formula & case & functional & remark & result \\
\hline
unsupported 5-cation-layer HfO$_2$ (111) slab cleaved from the monoclinic P21/c phase & 1 HCl adsorbed on each surface per 49 Å² cell & one-shot HSE06 on r2SCAN+rVV10 orbitals and geometries & this method missed its lab check; sensitive to the arrangement of H; the k-mesh can miss a band edge & ionization energy from the bulk VBM averaged over both surfaces 8.86 eV \\
freestanding (100)-oriented nonpolar Pbcn ZrO$_2$ thin film with a thickness of 4 cation layers & orientation given in the axes of a 5.0 × 5.6 × 5.2 Å cell, both faces clean & one-shot HSE06 on r2SCAN+rVV10 orbitals and geometries & not checked against measurements; the Pbcn crystal isn't quite a minimum; the film left that phase as it relaxed, and what it became depends on the search; the k-mesh can miss a band edge & E$_{vac}$ − E$_{VBM}$ averaged over both surfaces 8.41 eV; EA (average of both surfaces) 3.23 eV; calculated band-gap energy (counting any surface states) 5.2 eV \\
unsupported 5-cation-layer Hf$_{0.5}$Zr$_{0.5}$O$_2$ (111) slab cleaved from the monoclinic P21/c phase & 49 Å² in-plane cell with alternate Hf and Zr layers, 1 O replaced by 1 × 2 F at each of the two surfaces & r2SCAN+rVV10 & not checked against measurements; the k-mesh can miss a band edge & ionisation energy on the higher-vacuum-level side 7.88 eV; lower of the two faces' vacuum levels minus the valence band edge energy 7.85 eV; electron affinity E$_{ea}$ of the termination with the higher vacuum energy 3.57 eV; electron affinity (EA) on the lower-vacuum-level side 3.54 eV; calculated band-gap energy (counting any surface states) 4.3 eV \\
(100) slab in vacuum with 8 cation layers cleaved from bulk rock-salt AlN (space group Fm-3m) & no adsorbates & HSE06 on r2SCAN+rVV10 geometries & not checked against measurements; the k-mesh can miss a band edge & E$_{vac}$ − E$_{VBM}$ averaged over both surfaces 5.33 eV; EA (average of both surfaces) 0.99 eV; calculated band-gap energy (counting any surface states) 4.3 eV \\